Calculated properties

We ran r²SCAN on Ni2PdGe2 (Pm) and found that its electrons per atom (filled shells, Ge 4p) is 2.9 and its band centre from the Fermi level (filled shells, Ge 4p) is -4.37 eV.
We ran r²SCAN on CuNi2Zr2 (Immm) and found that its electrons per atom (filled shells, Zr 4d) is 3.2, its band centre from the Fermi level (filled shells, Zr 4d) is -2.27 eV, its electrons per atom (filled shells, Ni 3d) is 8.8, its band centre from the Fermi level (filled shells, Ni 3d) is -2.41 eV, its electrons per atom (filled shells, Cu 3d) is 9.7 and its band centre from the Fermi level (filled shells, Cu 3d) is -3.27 eV.
When Ga2Nb5Ge (I4/mcm) is calculated with r²SCAN, the electrons per atom (filled shells, Ge 4s) is 1.2, the band centre from the Fermi level (filled shells, Ge 4s) is -9.81 eV, the electrons per atom (filled shells, Ge 4p) is 2.8 and the band centre from the Fermi level (filled shells, Ge 4p) is -4.01 eV.
We ran r²SCAN on IrUSi3 (I4mm) and found that its electrons per atom (filled shells, U 6d) is 2.7, its band centre from the Fermi level (filled shells, U 6d) is -3.98 eV, its electrons per atom (filled shells, U 5f) is 3.1, its band centre from the Fermi level (filled shells, U 5f) is -0.60 eV, its electrons per atom (filled shells, Ir 5d) is 8.0 and its band centre from the Fermi level (filled shells, Ir 5d) is -4.09 eV.
We ran r²SCAN on CuZr6P2 (P-62m) and found that its electrons per atom (filled shells, Zr 4d) is 3.1, its band centre from the Fermi level (filled shells, Zr 4d) is -1.70 eV, its electrons per atom (filled shells, Cu 3d) is 9.5, its band centre from the Fermi level (filled shells, Cu 3d) is -3.86 eV, its electrons per atom (filled shells, P 3p) is 3.8 and its band centre from the Fermi level (filled shells, P 3p) is -3.82 eV.
When GaNi5S (P4/mmm) is calculated with r²SCAN, the electrons per atom (filled shells, Ni 3d) is 8.9, the band centre from the Fermi level (filled shells, Ni 3d) is -2.27 eV, the electrons per atom (filled shells, Ga 4s) is 1.3, the band centre from the Fermi level (filled shells, Ga 4s) is -8.07 eV, the electrons per atom (filled shells, Ga 4p) is 2.6 and the band centre from the Fermi level (filled shells, Ga 4p) is -4.45 eV.
When YZn4Ga2 (Cmmm) is calculated with r²SCAN, the electrons per atom (filled shells, Ga 4p) is 3.0 and the band centre from the Fermi level (filled shells, Ga 4p) is -3.45 eV.
When Ba3CuNb2O9 (C2/m) is calculated with r2SCAN+U, the electrons per atom (filled shells, Ba 5p) is 5.9, the band centre from the valence band top (filled shells, Ba 5p) is -10.44 eV, the electrons per atom (filled shells, Cu 3d) is 9.2, the band centre from the valence band top (filled shells, Cu 3d) is -3.23 eV, the electrons per atom (filled shells, Nb 4d) is 2.6 and the band centre from the valence band top (filled shells, Nb 4d) is -3.40 eV.
When Co2GdB2C (I4/mmm) is calculated with r²SCAN, the electrons per atom (filled shells, B 2p) is 2.6, the band centre from the Fermi level (filled shells, B 2p) is -4.31 eV, the electrons per atom (filled shells, C 2p) is 3.3 and the band centre from the Fermi level (filled shells, C 2p) is -4.48 eV.
When ScY2LaS4 (P2/m) is calculated with r²SCAN, the electrons per atom (filled shells, S 3p) is 4.6 and the band centre from the Fermi level (filled shells, S 3p) is -5.29 eV.
When Pd5TiGe (P4/mmm) is calculated with r²SCAN, the electrons per atom (filled shells, Ti 3d) is 2.6, the band centre from the Fermi level (filled shells, Ti 3d) is -3.11 eV, the electrons per atom (filled shells, Pd 4d) is 9.3, the band centre from the Fermi level (filled shells, Pd 4d) is -3.84 eV, the electrons per atom (filled shells, Ge 4s) is 1.4 and the band centre from the Fermi level (filled shells, Ge 4s) is -9.91 eV.
When SnIn15O24 (C2) is calculated with r²SCAN, the electrons per atom (filled shells, In 5s) is 0.6, the band centre from the Fermi level (filled shells, In 5s) is -7.55 eV, the electrons per atom (filled shells, In 5p) is 0.7, the band centre from the Fermi level (filled shells, In 5p) is -5.82 eV, the electrons per atom (filled shells, Sn 5s) is 0.7 and the band centre from the Fermi level (filled shells, Sn 5s) is -9.25 eV.
We ran r²SCAN on Ga2V2Ti (P4/mbm) and found that its electrons per atom (filled shells, Ga 4p) is 2.5 and its band centre from the Fermi level (filled shells, Ga 4p) is -2.92 eV.
We ran r²SCAN on AlGa2Pt4Sr (R-3m) and found that its electrons per atom (filled shells, Pt 5d) is 9.1, its band centre from the Fermi level (filled shells, Pt 5d) is -3.57 eV, its electrons per atom (filled shells, Ga 4s) is 1.2, its band centre from the Fermi level (filled shells, Ga 4s) is -7.01 eV, its electrons per atom (filled shells, Ga 4p) is 2.3 and its band centre from the Fermi level (filled shells, Ga 4p) is -3.61 eV.
When Sr2DyPuO6 (P21/c) is calculated with r2SCAN+U, the electrons per atom (filled shells, Dy 5d) is 1.3, the band centre from the valence band top (filled shells, Dy 5d) is -2.57 eV, the electrons per atom (filled shells, Pu 6d) is 1.6, the band centre from the valence band top (filled shells, Pu 6d) is -2.98 eV, the electrons per atom (filled shells, Pu 5f) is 4.6 and the band centre from the valence band top (filled shells, Pu 5f) is -1.47 eV.
When ZnTa2O6 (Imm2) is calculated with r²SCAN, the electrons per atom (filled shells, Zn 3d) is 9.9, the band centre from the valence band top (filled shells, Zn 3d) is -4.61 eV, the electrons per atom (filled shells, Ta 5d) is 2.3, the band centre from the valence band top (filled shells, Ta 5d) is -3.93 eV, the electrons per atom (filled shells, O 2p) is 5.0 and the band centre from the valence band top (filled shells, O 2p) is -2.59 eV.
When RbInVBr6 (P-31c) is calculated with r2SCAN+U+rVV10, the electrons per atom (filled shells, Rb 4p) is 6.0, the band centre from the valence band top (filled shells, Rb 4p) is -10.52 eV, the electrons per atom (filled shells, In 5s) is 0.9, the band centre from the valence band top (filled shells, In 5s) is -6.79 eV, the electrons per atom (filled shells, In 5p) is 1.5 and the electrons per atom (filled shells, V 3d) is 3.6.
When SrSnGe (P3m1) is calculated with r²SCAN, the electrons per atom (filled shells, Ge 4p) is 3.2 and the band centre from the Fermi level (filled shells, Ge 4p) is -3.21 eV.
When Ca4PtAgAu2 (R-3m) is calculated with r²SCAN, the electrons per atom (filled shells, Pt 5d) is 9.5, the band centre from the Fermi level (filled shells, Pt 5d) is -2.83 eV, the electrons per atom (filled shells, Ag 4d) is 9.9, the band centre from the Fermi level (filled shells, Ag 4d) is -5.16 eV, the electrons per atom (filled shells, Au 5d) is 9.8 and the band centre from the Fermi level (filled shells, Au 5d) is -4.81 eV.
When HfSc3Ag3Se8 (R-3m) is calculated with r²SCAN, the electrons per atom (filled shells, Ag 4d) is 9.9, the band centre from the valence band top (filled shells, Ag 4d) is -3.26 eV, the electrons per atom (filled shells, Sc 3d) is 1.6, the electrons per atom (filled shells, Hf 5d) is 2.6, the electrons per atom (filled shells, Se 4p) is 4.8 and the band centre from the valence band top (filled shells, Se 4p) is -2.72 eV.
When Cu3Pd4Fe (P4/mmm) is calculated with r²SCAN, the electrons per atom (filled shells, Fe 3d) is 6.3, the band centre from the Fermi level (filled shells, Fe 3d) is -3.97 eV, the electrons per atom (filled shells, Pd 4d) is 9.4, the band centre from the Fermi level (filled shells, Pd 4d) is -3.01 eV, the electrons per atom (filled shells, Cu 3d) is 9.8 and the band centre from the Fermi level (filled shells, Cu 3d) is -2.19 eV.
We ran r²SCAN on Ba6Bi2Al12O27 (R3) and found that its electrons per atom (filled shells, Ba 5p) is 5.9, its band centre from the valence band top (filled shells, Ba 5p) is -10.50 eV, its electrons per atom (filled shells, Bi 6s) is 1.7, its band centre from the valence band top (filled shells, Bi 6s) is -8.10 eV, its electrons per atom (filled shells, Bi 6p) is 1.4 and its band centre from the valence band top (filled shells, Bi 6p) is -2.85 eV.
We ran r²SCAN on AgPd3La2Sb4 (P-4m2) and found that its electrons per atom (filled shells, La 5d) is 2.1, its band centre from the Fermi level (filled shells, La 5d) is -2.56 eV, its electrons per atom (filled shells, La 4f) is 0.2, its band centre from the Fermi level (filled shells, La 4f) is -1.59 eV, its electrons per atom (filled shells, Pd 4d) is 9.3 and its band centre from the Fermi level (filled shells, Pd 4d) is -3.55 eV.
We ran r²SCAN on NiV2 (P4_2/mnm) and found that its electrons per atom (filled shells, V 3d) is 4.0, its band centre from the Fermi level (filled shells, V 3d) is -1.81 eV, its electrons per atom (filled shells, Ni 3d) is 8.7 and its band centre from the Fermi level (filled shells, Ni 3d) is -2.72 eV.
We ran r²SCAN on AlTa4SiC2 (P-6m2) and found that its electrons per atom (filled shells, Ta 5d) is 4.0, its band centre from the Fermi level (filled shells, Ta 5d) is -3.70 eV, its electrons per atom (filled shells, Al 3p) is 2.2, its band centre from the Fermi level (filled shells, Al 3p) is -3.42 eV, its electrons per atom (filled shells, Si 3p) is 2.8 and its band centre from the Fermi level (filled shells, Si 3p) is -3.86 eV.
When In3Y10As3 (P-62m) is calculated with r²SCAN, the electrons per atom (filled shells, As 4s) is 1.6, the band centre from the Fermi level (filled shells, As 4s) is -11.17 eV, the electrons per atom (filled shells, As 4p) is 3.9 and the band centre from the Fermi level (filled shells, As 4p) is -3.23 eV.
When IrNa2F6 (P4_2/mnm) is calculated with r²SCAN, the electrons per atom (filled shells, Ir 5d) is 6.4, the band centre from the valence band top (filled shells, Ir 5d) is -3.34 eV, the electrons per atom (filled shells, F 2p) is 5.6 and the band centre from the valence band top (filled shells, F 2p) is -4.57 eV.
We ran r²SCAN on Mg4IrPd3 (P4/mmm) and found that its electrons per atom (filled shells, Ir 5d) is 8.7, its band centre from the Fermi level (filled shells, Ir 5d) is -2.19 eV, its electrons per atom (filled shells, Pd 4d) is 9.6 and its band centre from the Fermi level (filled shells, Pd 4d) is -3.27 eV.
We ran r2SCAN+rVV10 on ZrTl2RbI8 (P-1) and found that its electrons per atom (filled shells, I 5p) is 5.3 and its band centre from the Fermi level (filled shells, I 5p) is -2.47 eV.
When Hf3Rh2Sn3 (P-62m) is calculated with r²SCAN, the electrons per atom (filled shells, Sn 5p) is 2.8 and the band centre from the Fermi level (filled shells, Sn 5p) is -3.63 eV.
We ran r²SCAN on Cu3Sc (Pmmn) and found that its electrons per atom (filled shells, Sc 3d) is 2.1, its band centre from the Fermi level (filled shells, Sc 3d) is -2.36 eV, its electrons per atom (filled shells, Cu 3d) is 9.7 and its band centre from the Fermi level (filled shells, Cu 3d) is -3.25 eV.
When TaTlSBr4 (C2) is calculated with r2SCAN+rVV10, the electrons per atom (filled shells, Tl 6s) is 2.0, the band centre from the valence band top (filled shells, Tl 6s) is -3.60 eV, the electrons per atom (filled shells, Tl 6p) is 0.7, the electrons per atom (filled shells, Ta 5d) is 3.5, the electrons per atom (filled shells, S 3p) is 4.4 and the band centre from the valence band top (filled shells, S 3p) is -1.92 eV.